{"formula": "BeZnSi2As4", "sg": "I-4, No. 82", "case": "temperature: 600, bands: hse06, doping: 19", "xc": "Boltzmann transport with scattering in proportion to the density of states (r2SCAN's bands fitted to HSE06's, with spin-orbit coupling)", "S (ne = 10¹⁹ cm⁻³, T = 600 K, τ⁻¹ ∝ DOS) [uV/K]": -341, "Seebeck coefficient at 600 K and a hole concentration of 10¹⁹ cm⁻³ (scattering rate proportional to the DOS) [uV/K]": 293}
{"formula": "Sb2TeSe2", "sg": "R3m, No. 160", "case": "temperature: 600, bands: hse06, doping: 19", "xc": "Boltzmann transport with scattering in proportion to the density of states (r2SCAN's bands fitted to HSE06's, with spin-orbit coupling)", "S (ne = 10¹⁹ cm⁻³, T = 600 K, τ⁻¹ ∝ DOS) [uV/K]": -138, "Seebeck coefficient at 600 K and a hole concentration of 10¹⁹ cm⁻³ (scattering rate proportional to the DOS) [uV/K]": 169}
{"formula": "Cu2TiSe3 (copper titanium selenide)", "sg": "C2/m, No. 12", "case": "temperature: 600, bands: hse06, doping: 19", "xc": "Boltzmann transport with scattering in proportion to the density of states (r2SCAN's bands fitted to HSE06's, with spin-orbit coupling)", "S (ne = 10¹⁹ cm⁻³, T = 600 K, τ⁻¹ ∝ DOS) [uV/K]": -410, "Seebeck coefficient at 600 K and a hole concentration of 10¹⁹ cm⁻³ (scattering rate proportional to the DOS) [uV/K]": 302}
{"formula": "Mg2Ge2As3P", "sg": "C2, No. 5", "case": "temperature: 600, bands: hse06, doping: 19", "xc": "Boltzmann transport with scattering in proportion to the density of states (r2SCAN's bands fitted to HSE06's, with spin-orbit coupling)", "S (ne = 10¹⁹ cm⁻³, T = 600 K, τ⁻¹ ∝ DOS) [uV/K]": -162, "Seebeck coefficient at 600 K and a hole concentration of 10¹⁹ cm⁻³ (scattering rate proportional to the DOS) [uV/K]": 217}
{"formula": "AgInTeSe", "sg": "I212121, No. 24", "case": "temperature: 600, bands: hse06, doping: 19", "xc": "Boltzmann transport with scattering in proportion to the density of states (r2SCAN's bands fitted to HSE06's, with spin-orbit coupling)", "S (ne = 10¹⁹ cm⁻³, T = 600 K, τ⁻¹ ∝ DOS) [uV/K]": -65, "Seebeck coefficient at 600 K and a hole concentration of 10¹⁹ cm⁻³ (scattering rate proportional to the DOS) [uV/K]": 292}
{"formula": "CdAlSbTe", "sg": "R3m, No. 160", "case": "temperature: 600, bands: hse06, doping: 19", "xc": "Boltzmann transport with scattering in proportion to the density of states (r2SCAN's bands fitted to HSE06's, with spin-orbit coupling)", "S (ne = 10¹⁹ cm⁻³, T = 600 K, τ⁻¹ ∝ DOS) [uV/K]": -72, "Seebeck coefficient at 600 K and a hole concentration of 10¹⁹ cm⁻³ (scattering rate proportional to the DOS) [uV/K]": 202}
{"formula": "ordered CdTe0.2S0.8", "sg": "I-4, No. 82", "case": "temperature: 600, bands: hse06, doping: 19", "xc": "Boltzmann transport with scattering in proportion to the density of states (r2SCAN's bands fitted to HSE06's, with spin-orbit coupling)", "S (ne = 10¹⁹ cm⁻³, T = 600 K, τ⁻¹ ∝ DOS) [uV/K]": -114, "Seebeck coefficient at 600 K and a hole concentration of 10¹⁹ cm⁻³ (scattering rate proportional to the DOS) [uV/K]": 346}
{"formula": "Sb2Te2S", "sg": "R-3m, No. 166", "case": "temperature: 600, bands: hse06, doping: 19", "xc": "Boltzmann transport with scattering in proportion to the density of states (r2SCAN's bands fitted to HSE06's, with spin-orbit coupling)", "S (ne = 10¹⁹ cm⁻³, T = 600 K, τ⁻¹ ∝ DOS) [uV/K]": -205, "Seebeck coefficient at 600 K and a hole concentration of 10¹⁹ cm⁻³ (scattering rate proportional to the DOS) [uV/K]": 126}
{"formula": "orthorhombic iron disilicide", "case": "temperature: 600, bands: hse06, doping: 19", "xc": "Boltzmann transport with scattering in proportion to the density of states (r2SCAN's bands fitted to HSE06's, with spin-orbit coupling)", "S (ne = 10¹⁹ cm⁻³, T = 600 K, τ⁻¹ ∝ DOS) [uV/K]": -609, "Seebeck coefficient at 600 K and a hole concentration of 10¹⁹ cm⁻³ (scattering rate proportional to the DOS) [uV/K]": 214}
{"formula": "YAgTe2 (yttrium silver telluride)", "sg": "P-421m, No. 113", "case": "temperature: 600, bands: hse06, doping: 19", "xc": "Boltzmann transport with scattering in proportion to the density of states (r2SCAN's bands fitted to HSE06's, with spin-orbit coupling)", "S (ne = 10¹⁹ cm⁻³, T = 600 K, τ⁻¹ ∝ DOS) [uV/K]": -310, "Seebeck coefficient at 600 K and a hole concentration of 10¹⁹ cm⁻³ (scattering rate proportional to the DOS) [uV/K]": 224}
{"formula": "As2TeSe2", "sg": "C2/m", "case": "temperature: 600, bands: hse06, doping: 19", "xc": "Boltzmann transport with scattering in proportion to the density of states (r2SCAN's bands fitted to HSE06's, with spin-orbit coupling)", "S (ne = 10¹⁹ cm⁻³, T = 600 K, τ⁻¹ ∝ DOS) [uV/K]": -240, "Seebeck coefficient at 600 K and a hole concentration of 10¹⁹ cm⁻³ (scattering rate proportional to the DOS) [uV/K]": 311}
{"formula": "Ga4SnSb2Te", "sg": "I-42m, No. 121", "case": "temperature: 600, bands: hse06, doping: 19", "xc": "Boltzmann transport with scattering in proportion to the density of states (r2SCAN's bands fitted to HSE06's, with spin-orbit coupling)", "S (ne = 10¹⁹ cm⁻³, T = 600 K, τ⁻¹ ∝ DOS) [uV/K]": -18, "Seebeck coefficient at 600 K and a hole concentration of 10¹⁹ cm⁻³ (scattering rate proportional to the DOS) [uV/K]": 238}
{"formula": "SiTeS", "sg": "P21/c, No. 14", "case": "temperature: 600, bands: hse06, doping: 19", "xc": "Boltzmann transport with scattering in proportion to the density of states (r2SCAN's bands fitted to HSE06's, with spin-orbit coupling)", "S (ne = 10¹⁹ cm⁻³, T = 600 K, τ⁻¹ ∝ DOS) [uV/K]": -427, "Seebeck coefficient at 600 K and a hole concentration of 10¹⁹ cm⁻³ (scattering rate proportional to the DOS) [uV/K]": 526}
{"formula": "LaRhSe3 (lanthanum rhodium selenide)", "sg": "Pnma, No. 62", "case": "temperature: 600, bands: hse06, doping: 19", "xc": "Boltzmann transport with scattering in proportion to the density of states (r2SCAN's bands fitted to HSE06's, with spin-orbit coupling)", "S (ne = 10¹⁹ cm⁻³, T = 600 K, τ⁻¹ ∝ DOS) [uV/K]": -412, "Seebeck coefficient at 600 K and a hole concentration of 10¹⁹ cm⁻³ (scattering rate proportional to the DOS) [uV/K]": 240}
{"formula": "BaZnS2 (barium zinc sulfide)", "sg": "Pnma, No. 62", "case": "temperature: 600, bands: hse06, doping: 19", "xc": "Boltzmann transport with scattering in proportion to the density of states (r2SCAN's bands fitted to HSE06's, with spin-orbit coupling)", "S (ne = 10¹⁹ cm⁻³, T = 600 K, τ⁻¹ ∝ DOS) [uV/K]": -242, "Seebeck coefficient at 600 K and a hole concentration of 10¹⁹ cm⁻³ (scattering rate proportional to the DOS) [uV/K]": 353}
{"formula": "potassium tritelluride", "sg": "Pnma, No. 62", "case": "temperature: 600, bands: hse06, doping: 19", "xc": "Boltzmann transport with scattering in proportion to the density of states (r2SCAN's bands fitted to HSE06's, with spin-orbit coupling)", "S (ne = 10¹⁹ cm⁻³, T = 600 K, τ⁻¹ ∝ DOS) [uV/K]": -349, "Seebeck coefficient at 600 K and a hole concentration of 10¹⁹ cm⁻³ (scattering rate proportional to the DOS) [uV/K]": 465}
{"formula": "PbSnTe2 (lead tin telluride)", "sg": "R-3m, No. 166", "case": "temperature: 600, bands: hse06, doping: 19", "xc": "Boltzmann transport with scattering in proportion to the density of states (r2SCAN's bands fitted to HSE06's, with spin-orbit coupling)", "S (ne = 10¹⁹ cm⁻³, T = 600 K, τ⁻¹ ∝ DOS) [uV/K]": -37, "Seebeck coefficient at 600 K and a hole concentration of 10¹⁹ cm⁻³ (scattering rate proportional to the DOS) [uV/K]": 40}
{"formula": "K2ThS3 (potassium thorium sulfide)", "sg": "C2/m, No. 12", "case": "temperature: 600, bands: hse06, doping: 19", "xc": "Boltzmann transport with scattering in proportion to the density of states (r2SCAN's bands fitted to HSE06's, with spin-orbit coupling)", "S (ne = 10¹⁹ cm⁻³, T = 600 K, τ⁻¹ ∝ DOS) [uV/K]": -352, "Seebeck coefficient at 600 K and a hole concentration of 10¹⁹ cm⁻³ (scattering rate proportional to the DOS) [uV/K]": 586}
{"formula": "ordered Ge0.125Si0.875", "sg": "P-43m, No. 215", "case": "temperature: 600, bands: hse06, doping: 19", "xc": "Boltzmann transport with scattering in proportion to the density of states (r2SCAN's bands fitted to HSE06's, with spin-orbit coupling)", "S (ne = 10¹⁹ cm⁻³, T = 600 K, τ⁻¹ ∝ DOS) [uV/K]": -218, "Seebeck coefficient at 600 K and a hole concentration of 10¹⁹ cm⁻³ (scattering rate proportional to the DOS) [uV/K]": 322}
{"formula": "BaGe2O5", "sg": "Cmce", "case": "temperature: 600, bands: hse06, doping: 19", "xc": "Boltzmann transport with scattering in proportion to the density of states (r2SCAN's bands fitted to HSE06's, with spin-orbit coupling)", "S (ne = 10¹⁹ cm⁻³, T = 600 K, τ⁻¹ ∝ DOS) [uV/K]": -202, "Seebeck coefficient at 600 K and a hole concentration of 10¹⁹ cm⁻³ (scattering rate proportional to the DOS) [uV/K]": 499}
{"formula": "chalcopyrite AIS", "sg": "I-42d, No. 122", "case": "temperature: 600, bands: hse06, doping: 19", "xc": "Boltzmann transport with scattering in proportion to the density of states (r2SCAN's bands fitted to HSE06's, with spin-orbit coupling)", "S (ne = 10¹⁹ cm⁻³, T = 600 K, τ⁻¹ ∝ DOS) [uV/K]": -123, "Seebeck coefficient at 600 K and a hole concentration of 10¹⁹ cm⁻³ (scattering rate proportional to the DOS) [uV/K]": 322}
{"formula": "Cu2ZrSe2S", "sg": "C2/m", "case": "temperature: 600, bands: hse06, doping: 19", "xc": "Boltzmann transport with scattering in proportion to the density of states (r2SCAN's bands fitted to HSE06's, with spin-orbit coupling)", "S (ne = 10¹⁹ cm⁻³, T = 600 K, τ⁻¹ ∝ DOS) [uV/K]": -339, "Seebeck coefficient at 600 K and a hole concentration of 10¹⁹ cm⁻³ (scattering rate proportional to the DOS) [uV/K]": 286}
{"formula": "Cu3TaTe2Se2", "sg": "Cmm2, No. 35", "case": "temperature: 600, bands: hse06, doping: 19", "xc": "Boltzmann transport with scattering in proportion to the density of states (r2SCAN's bands fitted to HSE06's, with spin-orbit coupling)", "S (ne = 10¹⁹ cm⁻³, T = 600 K, τ⁻¹ ∝ DOS) [uV/K]": -412, "Seebeck coefficient at 600 K and a hole concentration of 10¹⁹ cm⁻³ (scattering rate proportional to the DOS) [uV/K]": 228}
{"formula": "InGeSe3", "sg": "P-31m, No. 162", "case": "temperature: 600, bands: hse06, doping: 19", "xc": "Boltzmann transport with scattering in proportion to the density of states (r2SCAN's bands fitted to HSE06's, with spin-orbit coupling)", "S (ne = 10¹⁹ cm⁻³, T = 600 K, τ⁻¹ ∝ DOS) [uV/K]": -109, "Seebeck coefficient at 600 K and a hole concentration of 10¹⁹ cm⁻³ (scattering rate proportional to the DOS) [uV/K]": 444}